First-principles data

Formula  Symmetry  Functional  Remark  Energy of mixing from Be3HgTe4 and Be3HgS4 in the P-43m structure [meV/atom]
Be3HgTe3S  R3m  LDA  doubtful: it includes the strain energy of another functional's geometry  48.84